Relaxed structures from a DFT study of randomly placed Al atoms on Si sites in TiSi2 (Fddd); 11.9 per 100 lattice sites, or 18% of the Si sites

They can include metastable forms, forms that only their symmetry keeps from distorting, and reference structures, such as a clean host or a free molecule. Many lattices were held, and may come from another functional. Learned potentials proposed many of the starting structures, and made any amorphous part.

A periodic cell (25 Al, 115 Si and 70 Ti atoms), relaxed in PBEsol with the lattice free:
210
Lattice="-4.8056 -12.3551 4.3002 4.8202 4.1232 12.9308 -12.0272 8.2427 4.3026" pbc="T T T"
Si -1.226 -0.687 2.147
Si -3.597 0.726 2.148
Si -1.236 -3.406 2.175
Ti -3.619 -1.987 2.158
Ti 0.004 0.027 4.185
Ti -7.198 4.137 4.238
Si -4.795 -10.973 4.306
Ti -4.796 -8.222 4.317
Si -2.402 -6.835 4.276
Si -4.819 -5.471 4.323
Ti -7.226 -4.183 4.283
Si -4.84 -2.752 4.298
Al -7.225 -1.334 4.296
Si -2.392 -1.301 4.302
Ti -4.78 0.021 4.287
Si -7.171 1.426 4.327
Si -2.431 1.424 4.257
Si -9.612 2.75 4.272
Si -4.797 2.771 4.308
Al -9.623 5.511 4.311
Ti -2.39 -4.075 4.384
Si -10.78 -7.526 6.42
Ti -8.42 -6.107 6.425
Si -10.825 -4.824 6.432
Si -8.395 -3.377 6.413
Ti -1.285 -2.117 6.444
Al -13.209 -0.675 6.443
Si -3.592 -0.678 6.439
Si -6.042 0.673 6.441
Al -1.183 0.704 6.407
Ti -8.476 2.017 6.402
Al -6.009 3.421 6.449
Ti -6.058 6.213 6.371
Si -8.436 7.485 6.415
Ti -5.958 -10.292 6.452
Al -8.389 -8.892 6.465
Si -3.573 -8.919 6.476
Si -6.027 -7.54 6.488
Ti -3.636 -6.154 6.461
Si -6.013 -4.83 6.451
Si -1.186 -4.82 6.486
Si -3.64 -3.405 6.48
Ti -10.782 -2.071 6.456
Ti -5.999 -2.061 6.508
Si -8.431 -0.708 6.476
Si -10.86 0.702 6.476
Ti -13.162 2.13 6.506
Ti -3.596 2.072 6.458
Ti 1.256 2.077 6.468
Si -10.793 3.444 6.459
Si -1.169 3.444 6.518
Si -8.349 4.759 6.456
Si -3.662 4.825 6.511
Ti -10.824 6.162 6.541
Si -12.063 -5.465 8.542
Ti -9.642 -4.1 8.522
Si -9.591 -6.868 8.593
Si -4.808 -6.889 8.605
Si -2.395 -5.562 8.643
Si -7.201 -5.473 8.572
Ti -4.814 -4.129 8.615
Ti -14.392 -4.022 8.583
Si -7.222 -2.817 8.633
Si -2.419 -2.807 8.596
Si -12.02 -2.718 8.583
Si -0.038 -1.412 8.578
Si -14.408 -1.291 8.65
Si -9.602 -1.323 8.621
Si -4.786 -1.332 8.609
Ti -7.18 -0.1 8.574
Ti -11.974 0.029 8.62
Ti -2.406 -0.045 8.574
Si 0.025 1.311 8.618
Si -9.603 1.368 8.581
Si -4.874 1.37 8.577
Si -2.383 2.679 8.633
Si 2.424 2.781 8.619
Ti -9.609 4.137 8.572
Si -7.145 5.444 8.559
Si -12.03 5.54 8.627
Si -2.438 5.504 8.625
Si -9.589 6.845 8.598
Si -4.804 -9.591 8.656
Ti -2.404 -8.308 8.654
Ti -7.182 -8.204 8.695
Al -7.256 2.673 8.664
Si -12.005 2.786 8.661
Ti -4.741 4.052 8.686
Ti -0.02 4.099 8.692
Al -8.405 -4.787 10.718
Si -15.63 -3.439 10.707
Si -10.774 -3.431 10.731
Ti -3.622 -2.081 10.699
Ti 1.17 -2.07 10.714
Si -1.23 -0.685 10.729
Al -3.583 0.715 10.729
Al -8.368 0.764 10.749
Ti -8.35 6.152 10.732
Al -10.854 7.541 10.7
Si -8.44 8.901 10.724
Al -3.599 -7.504 10.809
Ti -6.02 -6.184 10.758
Ti -1.196 -6.194 10.801
Si -3.585 -4.77 10.806
Si -6.031 -3.423 10.758
Al -1.211 -3.411 10.799
Ti -13.213 -2.13 10.759
Ti -8.399 -2.017 10.761
Si -10.813 -0.677 10.758
Si -5.973 -0.673 10.778
Al -13.243 0.689 10.778
Si 1.251 0.664 10.775
Ti -10.828 2.044 10.767
Ti -5.956 2.11 10.837
Ti -1.134 2.079 10.783
Si -3.555 3.422 10.803
Si 1.217 3.42 10.792
Si -8.454 3.457 10.797
Al -10.827 4.798 10.77
Si -5.982 4.826 10.758
Si -1.184 4.844 10.781
Ti -3.567 6.16 10.826
Si -6.031 7.556 10.797
Al -9.627 -5.525 12.942
Si -4.781 -5.522 12.911
Si 0.002 -5.461 12.918
Ti -12.032 -4.109 12.875
Si -14.434 -2.82 12.91
Si -9.578 -2.809 12.867
Al -4.793 -2.756 12.926
Si -2.435 -1.38 12.866
Si -12.022 -1.326 12.892
Si -7.158 -1.315 12.93
Ti -9.601 -0.059 12.906
Ti -0.056 0.05 12.874
Ti -4.789 0.059 12.919
Si -12.023 1.326 12.936
Si -7.211 1.38 12.944
Si -2.381 1.364 12.923
Si 2.438 1.357 12.948
Si -9.634 2.705 12.905
Si 0.007 2.793 12.94
Ti -12.037 4.081 12.929
Ti -7.203 4.133 12.936
Ti -2.358 4.136 12.887
Ti 2.391 4.132 12.938
Si -4.804 5.497 12.923
Si 0.03 5.51 12.945
Si -9.608 5.557 12.906
Si -7.202 6.868 12.886
Ti -4.784 8.239 12.932
Ti -9.661 8.259 12.88
Al -7.238 9.596 12.918
Si -2.386 -6.889 12.988
Ti -7.177 -4.106 12.961
Ti -2.385 -4.148 13.005
Si 0.05 -2.697 12.966
Si -4.771 2.764 12.965
Si -2.412 6.868 12.959
Ti -10.794 -2.107 14.982
Si -3.657 -0.726 15.042
Ti -3.587 2.004 15.043
Al -8.384 7.607 15.023
Si -1.181 -7.518 15.129
Ti -3.588 -6.163 15.095
Si -5.985 -4.819 15.067
Si -1.175 -4.797 15.115
Si -8.428 -3.438 15.058
Si -3.593 -3.412 15.107
Si 1.275 -3.391 15.057
Ti -6.043 -2.112 15.117
Ti -1.237 -2.051 15.095
Si -13.179 -0.694 15.111
Si -8.415 -0.657 15.081
Al 1.189 -0.642 15.119
Al -10.801 0.7 15.09
Al -6.029 0.705 15.102
Si -1.195 0.719 15.079
Ti -8.421 2.141 15.079
Si -10.861 3.448 15.06
Si -5.972 3.454 15.099
Si -1.21 3.454 15.051
Al -3.576 4.791 15.107
Si -8.443 4.862 15.067
Ti -6.009 6.174 15.075
Ti -1.178 6.208 15.084
Si -3.622 7.587 15.088
Si -6.058 8.946 15.107
Ti -8.468 10.384 15.089
Si -2.371 -5.473 17.227
Ti -4.825 -4.104 17.192
Si -7.219 -2.794 17.22
Si -9.687 -1.345 17.176
Si -4.832 -1.326 17.202
Si -4.762 1.389 17.235
Si -7.168 2.712 17.202
Ti -9.635 4.071 17.166
Si -7.279 5.487 17.234
Al -9.634 6.86 17.22
Si -2.412 -2.796 17.255
Ti -7.25 -0.043 17.278
Ti -12.041 0.061 17.3
Si -9.594 1.375 17.271
Ti -4.857 4.162 17.3
Ti -7.195 8.203 17.302
Al -7.179 11.004 17.265
Ti -8.392 -2.028 19.298
Si -10.799 -0.721 19.375
Si -8.406 0.724 19.368
Ti -10.835 2.079 19.4

A periodic cell (25 Al, 115 Si and 70 Ti atoms), relaxed in PBEsol with the lattice free:
210
Lattice="-12.0347 -4.124 0.0008 2.3984 -12.3489 8.6106 -2.4069 8.2457 12.9372" pbc="T T T"
Al -6.009 -3.447 2.07
Al -1.2 -3.363 2.138
Ti -3.571 -2.022 2.09
Ti -10.772 -6.221 2.173
Si -8.415 -4.814 2.155
Al -10.778 -3.408 2.166
Ti -8.374 -2.042 2.191
Si -5.995 -0.722 2.206
Si -1.128 -0.645 2.172
Ti -2.397 -4.241 4.244
Ti -9.625 -8.246 4.321
Si -7.253 -6.899 4.339
Si -9.646 -5.45 4.315
Si 0.019 -5.474 4.294
Si -4.816 -5.448 4.277
Ti -7.267 -4.155 4.347
Si -9.619 -2.72 4.345
Al -4.802 -2.723 4.296
Si -12.03 -1.392 4.321
Si -7.171 -1.397 4.321
Al -2.397 -1.444 4.32
Ti -4.851 0.09 4.345
Ti -4.893 -8.164 4.399
Si -2.397 -6.889 4.369
Ti -12.014 -4.124 4.384
Si -0.036 -2.768 4.372
Si -2.401 1.326 4.36
Al -8.402 -11.712 6.395
Si 1.235 -8.961 6.422
Si -1.221 -7.568 6.44
Ti -10.819 -10.309 6.451
Ti -5.986 -10.245 6.487
Ti -1.199 -10.239 6.507
Si -8.41 -8.965 6.499
Si -3.642 -8.98 6.483
Si -10.855 -7.546 6.483
Si -6.059 -7.493 6.51
Ti -8.435 -6.162 6.477
Ti -3.669 -6.228 6.468
Si -10.811 -4.832 6.502
Al -1.201 -4.818 6.479
Si -5.976 -4.712 6.478
Si -8.421 -3.406 6.469
Al -3.55 -3.421 6.483
Ti -10.796 -2.065 6.505
Ti -6.047 -1.99 6.493
Si -8.401 -0.722 6.523
Si -3.645 -0.729 6.471
Si -10.866 0.697 6.512
Si -6.035 0.737 6.495
Si -1.207 0.704 6.468
Ti -3.65 2.002 6.462
Al -1.226 3.476 6.512
Ti -1.135 -1.987 6.566
Al -7.271 -13.759 8.524
Ti -9.755 -12.269 8.541
Al -9.632 -15.051 8.563
Al -2.478 -13.787 8.587
Ti -4.814 -12.329 8.622
Si -2.411 -11.017 8.613
Si -9.631 -9.595 8.649
Si -4.853 -9.596 8.646
Si 0.021 -9.56 8.634
Ti -7.242 -8.178 8.646
Ti -2.436 -8.237 8.608
Si -9.635 -6.868 8.631
Si -4.836 -6.889 8.637
Si -0.066 -6.803 8.553
Si -7.22 -5.452 8.608
Si -2.476 -5.442 8.597
Ti -9.656 -4.105 8.63
Si -12.039 -2.732 8.604
Si -4.813 -1.379 8.629
Ti -2.385 -0.019 8.569
Ti -7.228 0.056 8.643
Si -4.839 1.346 8.607
Si -9.629 1.355 8.647
Si -2.46 2.712 8.642
Si -7.225 2.79 8.611
Ti 0.016 -12.325 8.669
Al -7.27 -10.979 8.673
Si -12.029 -5.437 8.683
Ti -4.828 -4.132 8.69
Ti 0.02 -4.063 8.671
Si -2.39 -2.767 8.654
Al -7.23 -2.739 8.655
Si -9.587 -1.344 8.666
Ti -11.956 -0.016 8.712
Ti -4.868 4.08 8.666
Si -1.222 -8.92 10.73
Ti -1.292 -6.155 10.697
Si -8.417 -4.78 10.749
Al -3.625 0.71 10.737
Ti -1.134 2.117 10.741
Si -8.443 3.408 10.744
Al -8.495 -12.963 10.772
Si -6.081 -11.694 10.815
Si -1.223 -11.688 10.799
Ti -3.63 -10.312 10.783
Ti 1.099 -10.298 10.826
Si -6.05 -8.962 10.78
Si -10.842 -8.887 10.773
Si -8.441 -7.475 10.783
Si -3.63 -7.538 10.774
Al 1.145 -7.453 10.761
Ti -10.839 -6.152 10.789
Ti -6.034 -6.168 10.77
Si -3.63 -4.835 10.786
Si -10.836 -3.395 10.777
Si -6.032 -3.406 10.807
Si -1.21 -3.431 10.803
Ti -3.611 -2.108 10.782
Si -10.804 -0.703 10.837
Si -6.013 -0.693 10.753
Si -1.255 -0.631 10.784
Si -13.196 0.721 10.813
Si -8.42 0.732 10.817
Ti -10.818 2.086 10.806
Ti -6.048 2.109 10.774
Si -3.575 3.448 10.784
Si -6.024 4.857 10.778
Ti -3.577 6.165 10.829
Ti -8.442 -10.185 10.868
Ti -8.447 -2.033 10.851
Ti -7.183 4.024 12.841
Si -4.853 -10.986 12.93
Si -2.43 -9.538 12.929
Ti -0.045 -8.351 12.862
Ti -9.598 -8.23 12.93
Ti -4.83 -8.236 12.922
Si -7.208 -6.891 12.917
Si -2.408 -6.863 12.88
Al -0.008 -5.571 12.902
Si -9.624 -5.467 12.903
Si -4.826 -5.483 12.912
Ti -12.008 -4.144 12.911
Ti -7.237 -4.118 12.913
Ti -2.443 -4.095 12.929
Si -9.645 -2.775 12.942
Si -4.815 -2.79 12.892
Si -0.009 -2.766 12.915
Si -7.214 -1.326 12.941
Si -2.423 -1.33 12.908
Ti -4.85 -0.061 12.912
Si -12.002 1.32 12.944
Si -7.202 1.324 12.932
Al -2.383 1.374 12.947
Ti -11.968 4.026 12.865
Ti -2.37 4.174 12.894
Si -9.654 5.518 12.872
Si -4.863 5.525 12.883
Ti -7.199 -12.344 13.016
Si -9.664 -11.04 12.971
Si -7.216 -9.582 12.975
Si -12.058 -1.373 12.951
Ti -9.612 -0.014 12.975
Si -4.756 2.683 12.953
Si -9.587 2.789 12.955
Si -2.386 6.899 12.995
Si -10.846 -7.532 15.036
Al -1.204 -7.523 15.032
Ti -8.43 -6.179 15.035
Si -10.845 -4.826 15.033
Si -6.047 -4.826 15.041
Si -8.433 -3.403 15.029
Ti -6.012 -2.136 14.971
Si -3.618 -0.661 15.043
Si -6.02 3.486 15.046
Ti -6.025 -10.296 15.101
Ti -10.749 -10.203 15.106
Si -8.413 -8.949 15.1
Si -3.601 -8.903 15.074
Si -6.013 -7.529 15.077
Ti -3.648 -6.145 15.056
Si -1.182 -4.824 15.097
Si -3.618 -3.385 15.073
Ti -1.218 -2.07 15.065
Ti -10.823 -2.042 15.083
Si -13.278 -0.706 15.079
Si -8.373 -0.729 15.143
Si -10.826 0.699 15.117
Al -6.005 0.673 15.136
Si -1.186 0.703 15.09
Ti -8.46 2.005 15.101
Ti -3.602 2.063 15.16
Ti -9.641 -4.159 17.118
Ti -4.819 -4.176 17.138
Ti -7.219 -8.207 17.228
Si -9.614 -6.889 17.154
Si -4.79 -6.864 17.215
Si -7.252 -5.465 17.174
Si -2.329 -5.534 17.184
Si -12.043 -5.431 17.181
Ti 0.005 -4.041 17.217
Si -12.036 -2.758 17.199
Al -7.217 -2.74 17.215
Al -4.862 -1.346 17.199
Ti -2.393 0.002 17.225
Si -9.638 -9.595 17.276
Al 0.047 -6.901 17.254
Si -2.472 -2.764 17.252
Si -9.614 -1.405 17.267
Ti -10.851 -6.248 19.22
Ti -6.087 -6.201 19.278
Al -3.577 -4.788 19.336
Si -8.442 -4.723 19.314
Si -10.875 -8.945 19.377
Si -8.453 -7.484 19.365
Si -5.952 -3.449 19.38
Si -1.255 -3.424 19.37

A periodic cell (25 Al, 115 Si and 70 Ti atoms), relaxed in PBEsol with the lattice free:
210
Lattice="-12.0218 0.0025 -4.3086 -2.4081 -12.369 8.6353 -2.407 8.2288 12.9282" pbc="T T T"
Ti -10.808 -2.076 -2.111
Si -8.446 -0.709 -2.086
Si -10.903 0.702 -2.077
Ti -2.438 0.011 -0.057
Al -12 -5.514 -0.015
Ti -9.587 -4.093 0.03
Si -12.062 -2.778 0.03
Si -7.232 -2.756 0.03
Si -9.624 -1.351 0.043
Si -4.817 -1.328 0.025
Ti -7.21 0.005 0.009
Si -9.64 1.361 0.039
Ti -12.012 -0.066 0.095
Ti -6.008 2.012 2.049
Si -13.197 -7.535 2.107
Si -3.59 0.704 2.147
Ti -10.752 -6.237 2.199
Si -8.403 -4.861 2.188
Al -13.263 -4.806 2.16
Si -10.877 -3.496 2.159
Si -6.023 -3.378 2.163
Ti -8.434 -2.083 2.173
Ti -3.654 -2.069 2.172
Ti -13.202 -2.003 2.193
Si -10.826 -0.711 2.227
Si -6.033 -0.684 2.169
Al -1.235 -0.7 2.179
Si -8.426 0.688 2.151
Si -13.25 0.757 2.158
Ti -10.81 1.985 2.199
Si -13.223 3.457 2.196
Ti -9.68 -8.244 4.205
Si -12.03 -6.87 4.249
Ti -2.452 -4.117 4.21
Si -12.026 -9.635 4.271
Al -7.212 -6.913 4.301
Si -9.582 -5.488 4.328
Si -4.832 -5.466 4.313
Ti -7.22 -4.077 4.305
Si -9.634 -2.783 4.321
Si -4.828 -2.782 4.287
Si -7.237 -1.338 4.295
Ti -4.789 -0.048 4.312
Al -7.229 1.43 4.302
Si -2.392 1.408 4.261
Al -4.82 2.768 4.33
Ti -12 -4.121 4.365
Si -12.026 -1.394 4.353
Si -2.432 -1.398 4.36
Ti -9.625 -0.038 4.353
Al -12.056 1.319 4.371
Si -9.627 2.713 4.379
Ti -11.995 4.095 4.381
Si -8.445 -11.71 6.448
Ti -5.986 -10.35 6.434
Si -13.243 -8.967 6.38
Al -8.422 -8.932 6.415
Si -10.794 -7.54 6.396
Ti -3.652 -6.283 6.445
Ti -13.197 -6.233 6.358
Al -3.609 -3.453 6.443
Si -8.425 -3.391 6.445
Ti -6.029 -2.036 6.399
Ti -10.885 -10.332 6.473
Si -3.616 -8.992 6.468
Si -6.046 -7.582 6.492
Ti -8.426 -6.127 6.515
Si -10.802 -4.832 6.451
Si -6.018 -4.8 6.465
Si -13.244 -3.478 6.508
Ti -10.821 -2.072 6.487
Si -13.212 -0.693 6.464
Si -8.397 -0.693 6.492
Si -3.625 -0.741 6.465
Si -10.839 0.694 6.546
Si -6 0.723 6.47
Ti -3.605 1.937 6.467
Ti -13.26 2.042 6.539
Si -10.818 3.363 6.483
Si -6.011 3.407 6.524
Si -13.228 4.756 6.526
Si -8.434 4.826 6.549
Ti -10.855 6.055 6.537
Ti -8.437 2.047 6.575
Ti -11.977 -8.304 8.466
Si -14.392 -6.814 8.508
Si -2.44 -11.053 8.621
Si -7.212 -10.932 8.572
Al -14.404 -9.597 8.643
Si -9.626 -9.612 8.595
Si -4.822 -9.599 8.574
Ti -2.404 -8.25 8.569
Ti -7.24 -8.197 8.618
Si -9.641 -6.933 8.614
Si -4.831 -6.887 8.644
Al -12.026 -5.536 8.609
Si -7.206 -5.467 8.627
Si -2.45 -5.486 8.578
Ti -4.833 -4.162 8.629
Ti -9.607 -4.147 8.607
Si -12.016 -2.797 8.624
Al -7.205 -2.755 8.631
Si -9.58 -1.387 8.635
Si -4.84 -1.419 8.585
Si -14.421 -1.345 8.623
Ti -2.455 -0.092 8.627
Ti -7.219 0.059 8.631
Si -14.409 1.356 8.637
Si -4.804 1.353 8.633
Al -2.43 2.747 8.639
Si -14.424 6.866 8.635
Al -9.642 6.917 8.65
Ti -14.426 -4.085 8.697
Si -2.414 -2.845 8.651
Ti -12.032 -0.078 8.651
Si -9.675 1.341 8.674
Al -12.032 2.74 8.681
Si -7.219 2.783 8.663
Ti -14.468 4.124 8.661
Ti -9.598 4.082 8.66
Ti -4.913 4.113 8.725
Si -12.027 5.491 8.665
Si -7.259 5.494 8.662
Al -2.364 5.536 8.661
Ti -3.611 -10.278 10.717
Al -5.995 -8.934 10.741
Al -13.214 -7.577 10.676
Si -3.602 -7.587 10.749
Si -10.79 -3.405 10.738
Al -10.829 -8.912 10.812
Si -8.39 -7.601 10.827
Ti -10.69 -6.102 10.782
Ti -6.029 -6.142 10.773
Si -13.156 -4.836 10.791
Si -8.37 -4.775 10.769
Al -3.579 -4.821 10.791
Si -5.955 -3.418 10.8
Ti -13.216 -2.054 10.765
Ti -8.423 -2.035 10.826
Ti -3.6 -1.997 10.773
Si -10.808 -0.724 10.771
Si -6.024 -0.736 10.753
Si -13.226 0.746 10.785
Si -8.412 0.716 10.772
Si -3.596 0.743 10.767
Ti -6.022 2.047 10.784
Si -13.225 3.421 10.806
Si -8.423 3.397 10.815
Si -3.616 3.443 10.812
Si -10.827 4.805 10.775
Si -6.04 4.836 10.842
Ti -3.658 6.183 10.85
Si -6.031 7.515 10.751
Ti -10.797 2.035 10.857
Ti -8.417 6.163 10.853
Ti -4.745 -8.194 12.925
Si -7.181 -6.887 12.923
Al -14.372 -5.488 12.936
Si -4.82 -5.489 12.945
Ti -7.193 -4.122 12.948
Ti -11.945 -4.037 12.88
Si -14.41 -2.78 12.922
Si -4.775 -2.784 12.913
Si -12.021 -1.356 12.924
Si -7.18 -1.36 12.927
Ti -14.428 -0.08 12.902
Ti -9.631 0.014 12.862
Ti -4.804 0.004 12.916
Si -7.223 1.317 12.938
Si -12.046 1.351 12.948
Si -9.627 2.773 12.946
Si -4.824 2.772 12.911
Ti -9.596 -8.145 13.038
Al -11.99 -6.856 12.953
Si -9.616 -5.44 12.958
Si -9.575 -2.724 12.952
Ti -7.24 4.118 12.956
Si -4.818 5.494 12.989
Ti -3.588 -6.169 14.989
Si -13.241 -0.756 15.04
Si -10.785 0.657 15.028
Ti -3.65 2.038 15.027
Ti -8.393 2.119 15.039
Al -6.044 -7.671 15.117
Ti -8.449 -6.171 15.118
Si -15.646 -4.861 15.123
Si -5.992 -4.884 15.108
Si -10.877 -4.842 15.057
Al -13.254 -3.543 15.117
Si -3.579 -3.453 15.136
Si -8.409 -3.434 15.079
Ti -15.674 -2.071 15.068
Ti -10.831 -2.098 15.079
Ti -5.97 -2.11 15.075
Al -8.412 -0.673 15.094
Si -3.617 -0.723 15.062
Si -6.029 0.677 15.09
Si -6.033 3.387 15.059
Si -3.597 4.776 15.107
Ti -9.586 -4.124 17.225
Si -7.229 -2.743 17.197
Si -9.618 -1.391 17.222
Si -4.799 -1.348 17.218
Si -4.766 1.384 17.228
Si -7.176 -5.535 17.262
Ti -4.842 -4.063 17.251
Si -12.019 -2.725 17.278
Ti -7.145 0.004 17.297
Ti -14.507 -4.133 17.351
Si -6.024 -3.438 19.393
